clean TiN (100) facet, Mo(CO)6 adsorbed on a full inhibitor layer of butanal (bound by butanal → C4H7O* + ½ H2; 5.6 per nm²), cell footprint 1.78 nm², gas pressure set to 10 Pa
functional: transition-state theory on rev-vdW-DF2//r²SCAN+rVV10
remark: not checked against measurements; with estimated vibrations
log10 of the equilibrium fractional coverage of the molecular (non-dissociated) precursor state at 250 °C, ignoring its reactions: -9.1

amorphous Al2O3 with 7.2 OH per nm², reaction butanal → butanal* (bound by its C and its O, with one of the surface's OH pulled off it and onto the C in the product's settled form), 1.11 nm² cell, gas at 10 Pa
functional: transition-state theory on r²SCAN+rVV10
remark: this method missed its lab check on sticking probabilities; one patch of a glass that a learned potential made; the slab has a lower form
lg(k_rev/s⁻¹), T = 250 °C: 1.5

clean WC(0001) (W-terminated), reaction Hf(NMe2)4 → C8H23HfN4* + H* (by C-H scission; Hf(NMe2)4 = tetrakis(dimethylamido)hafnium) at a full inhibitor layer of aniline (bound by aniline → C6H6N* + ½ H2; 3.4 per nm²), less one molecule per cell,, cell footprint 0.88 nm²
functional: rev-vdW-DF2//r²SCAN+rVV10
remark: not checked against measurements; the layer has a lower form
ΔETS (vs. separated reactants): -0.56 eV
TS energy on the inhibited surface relative to that on the uninhibited surface, each at its best site: 2.45 eV
energy of the adsorbed products relative to the separated reactants: -1.06 eV

dried amorphous SiO2, with strained, exposed Si and 1.4 free OH per nm², reaction Ru(tmm)(CO)3 → Ru(tmm)(CO)2* + CO (Ru(tmm)(CO)3 = tricarbonyl(trimethylenemethane)ruthenium) at a full inhibitor layer of (dimethylamino)trimethylsilane (bound by SiMe3(NMe2) → SiC3H9* + C2H6N*; 0.7 per nm²), 1.45 nm² cell
functional: optB88-vdW//r²SCAN+rVV10
remark: not checked against measurements; one patch of a glass that a learned potential made; the slab has a lower form
ΔETS (vs. separated reactants): 0.56 eV
ΔE‡ (from the adsorbed state): 1.50 eV
TS energy on the inhibited surface relative to that on the uninhibited surface, each at its best site: -0.42 eV
energy of the adsorbed products relative to the separated reactants: 0.35 eV
reaction energy including product desorption, relative to the separated reactants: 0.62 eV

amorphous HfO2 with 6.7 OH per nm², reaction MoCl5 → MoCl4* + Cl* at a full inhibitor layer of acetylacetone (enol) (bound by Hacac + OH* → C5H7O2* + H2O; 3.3 per nm²), 1.19 nm² cell
functional: r²SCAN+rVV10
remark: not checked against measurements; in the adsorbed product the ligand only bridges to the surface; one patch of a glass that a learned potential made
energy of the adsorbed products relative to the separated reactants: 0.23 eV

bare (0001) face of ruthenium, bis(ethylcyclopentadienyl)ruthenium adsorbed on a full inhibitor layer of p-toluidine (bound by toluidine → C7H8N* + ½ H2; 1.9 per nm²), cell footprint 1.57 nm²
functional: transition-state theory on rev-vdW-DF2//r²SCAN+rVV10
remark: not checked against measurements; with estimated vibrations
Arrhenius parameter Ea of molecular desorption at 250 °C: 0.64 eV
log10[k_des,mol (s⁻¹)] at 150 °C: 10.6
log10[k_des,mol (s⁻¹)] at 250 °C: 12.1
log10[k_des,mol (s⁻¹)] at 350 °C: 13.1

Si(100)-(2×1), with one H on each dimer atom, carrying the product of Si-H* + MoCp2H2 → Si-MoH2(C5H5)* + CpH, reaction MoH2(C5H5)* + H2 → MoH3* + CpH, cell footprint 1.18 nm², gas pressure set to 10 Pa
functional: transition-state theory on optB88-vdW//r²SCAN+rVV10
remark: not checked against measurements; a barrierless path may exist; a higher saddle may lie on the way; the precursor's own reaction is doubtful; the saddle covers only part of the step
Arrhenius Ea of the reaction from the adsorbed state at 250 °C: 1.42 eV
decadic logarithm of the rate coefficient in s⁻¹ for reaction out of the adsorbed state at 250 °C: -5.3
lg(k_rev/s⁻¹), T = 250 °C: 2.4
log10 of the forward turnover frequency in s⁻¹ at 250 °C, neglecting the reverse reaction: -11.4

bare (111) face of copper, bis(cyclopentadienyl)dimethylhafnium adsorbed on a full inhibitor layer of acetylacetone (enol) (bound by Hacac → C5H7O2* + ½ H2; 2.7 per nm²), cell footprint 1.48 nm²
functional: optB88-vdW//r²SCAN+rVV10
remark: not checked against measurements
adsorption energy for molecular (undissociated) adsorption, negative if favorable: -0.86 eV

Mo(110) surface covered by half a monolayer of oxygen on triply coordinated sites in a (2×1) pattern, reaction MoO2Cl2 → MoOCl2* + O*, cell footprint 1.12 nm², gas pressure set to 10 Pa
functional: transition-state theory on optB88-vdW//r²SCAN+rVV10
remark: r2SCAN+rVV10 missed its lab check on sticking probabilities; a bond of the adsorbed molecule is much longer than in the gas; a higher saddle may lie on the way; with estimated vibrations
decadic logarithm of the rate coefficient in s⁻¹ for reaction out of the adsorbed state at 250 °C: 9.5

bare (110) face of tungsten, reaction [C4H9S]* + MoO2(acac)2 → acac* + [C4H9S]MoO2(acac) (MoO2(acac)2 = bis(acetylacetonato)dioxomolybdenum) at a full inhibitor layer of butanethiol (bound by BuSH → C4H9S* + ½ H2; 6.1 per nm²), less one molecule per cell,, cell footprint 1.48 nm², gas pressure set to 10 Pa
functional: transition-state theory on r²SCAN+rVV10
remark: not checked against measurements; from a constrained structure, not a true saddle; its electronic state is in doubt; the final products' energy is unknown; the reference layer relaxed to a lower form; with estimated vibrations
log₁₀ of the net reaction rate per surface site (s⁻¹) at 150 °C, side reactions ignored: -33.5
log₁₀ of the net reaction rate per surface site (s⁻¹) at 250 °C, side reactions ignored: -28.3
log₁₀ of the net reaction rate per surface site (s⁻¹) at 350 °C, side reactions ignored: -24.7

amorphous Si3N4 with 4.3 F and 4.3 NH per nm², reaction N-H* + Ru(dmbd)(CO)3 → N-Ru(CO)3(dmbd·H)* (Ru(dmbd)(CO)3 = tricarbonyl(2,3-dimethylbutadiene)ruthenium), 1.16 nm² cell
functional: ωB97M-V//r²SCAN+rVV10
remark: r2SCAN+rVV10 missed its lab check on barriers; its edge-sharing tetrahedra may be unusually reactive; one patch of a glass that a learned potential made; the slab has a lower form
ΔE‡ (from the adsorbed state): 2.34 eV
ΔETS (vs. separated reactants): 1.46 eV

bare C54-TiSi2(001), reaction C5H4N* + H2O → pyridine + OH* at a full inhibitor layer of pyridine (bound by pyridine → C5H4N* + H*; 3.8 per nm²), 1.57 nm² cell
functional: RPBE//r²SCAN+rVV10
remark: r2SCAN+rVV10 missed its lab check on layers' densities and losses; the slab has a lower form
ΔE‡ (from the adsorbed state): 0.73 eV
ΔETS (vs. separated reactants): 0.90 eV